DFT results

| Compound | Symmetry | System | Method | Remark | Result |
|---|---|---|---|---|---|
| hexagonal hafnium nickel silicide (Hf₆NiSi₂) | P6̄2m | - | r2SCAN | - | density 11.81 g/cm³; energy above competing phases 68 meV/atom; cohesive energy 6.37 eV/atom; states at Fermi level 0.72 per eV per atom |
| cubic neodymium titanium oxide (Nd₂Ti₂O₇) | Fd3̄m | - | r2SCAN | without LO-TO splitting | top optical phonon 739 cm-1 |
| spinel Ir₂CuS₄ | - | - | r2SCAN | - | energy of formation -0.49 eV/atom |
| triclinic sodium aluminum oxide (Na₇Al₃O₈) | P1̄ | - | r²SCAN+rVV10 | - | net moment 0.00 μB/atom |
| cubic LiLuPdSn intermetallic | F4̄3m | - | r²SCAN+rVV10 | - | mean electron mass 0.56 m_e |
| NdCdOBr3 | P-3m1 | - | r²SCAN+rVV10 | 4f moments left out | net moment 0.00 μB/atom |
| orthorhombic BiPbO₂Cl | Cmcm | temperature: 300 | r2SCAN | - | lattice thermal conductivity in its best direction at 300 K by the Boltzmann equation in r2SCAN 3.72 W/(m K); mean lattice thermal conductivity with one isotope of each element at 300 K by the Boltzmann equation in r2SCAN 2.68 W/(m K); share of the heat-carrying phonons' scattering that is by four-phonon collisions at 300 K by the Boltzmann equation in r2SCAN 11 %; free path beyond which half of the heat is carried at 300 K by the Boltzmann equation in r2SCAN 12.1 nm |
| L10 NiZn | P4/mmm | wavelength: 633, thickness: 10 | r²SCAN, for the best-conducting or the mean polarisation | - | energy of the lowest plasmon for the best-conducting or the mean polarisation 13.28 eV |